DFT results

According to GGA-PBEsol, Heusler GeLiNi$_2$ in Fm$\bar{3}$m has a calculated band gap of 0.0 eV.